DFT results

| Crystal | System | Theory | Remark | Result |
|---|---|---|---|---|
| amorphous indium gallium oxide with an atomic In:Ga ratio of 2:1 | In atom (bonded to 5 O; 3.37 Å from the defect) at interstitial H (charge -1; as H on metal; nearest metals Ga at 1.7 Å, In at 1.9 Å, Ga at 3.0 Å, In at 3.2 Å and In at 3.4 Å) | DFT-r2SCAN | such values missed their lab check, which had only other elements; a learned potential made the glass; the structure isn't a minimum in HSE06; usually not the lowest form at this charge | ¹¹⁵In NQCC (C_Q) 117 MHz; quadrupole asymmetry parameter η 0.50 |
| Sb adatom on Pd(100) | - | transition-state theory on RPBE with PBEsol's prefactor | the same calculation in r2SCAN+rVV10 missed its lab check on barriers; the program warned about an electronic state; the slab's magnetism may be an artefact | hopping rate per path in the easiest direction at 25 °C 3.8e-07 s⁻¹; hopping rate per path in the easiest direction at 100 °C 0.0024 s⁻¹; hopping rate per path in the easiest direction at 250 °C 52 s⁻¹; hopping rate per path in the easiest direction at 400 °C 13000 s⁻¹ |
| the gas-phase dissociative electron attachment e⁻ + IrCp(vtms)(CO) → Ir(vtms)(CO) + Cp⁻ | vtms: vinyltrimethylsilane | r2SCAN-D4//ωB97X-D3(BJ) | not checked against measurements | thermodynamic threshold (T = 0 K) 2.23 eV |
| zircon-type HfO$_{4}$Si | Si-site P complexed with a missing O atom (PSi–VO), charge 0, spin 1/2, about Cs symmetry, nucleus: O with 1 P at 1.64 Å and 2 Hf at 2.14 to 2.24 Å, 4.3 Å from the atom with the most spin, mean of 2 alike | PBEsol on HSE06 geometries | this charge is never the stable one | isotropic ¹⁷O hyperfine constant A$_{iso}$ -36.7 MHz; axial component of the ¹⁷O hyperfine tensor, (A∥ − A$_{iso}$)/2 -4.19 MHz; ¹⁷O quadrupolar coupling constant C$_{Q}$ -4.38 MHz; net spin within the atom's Voronoi cell 0.030 electrons |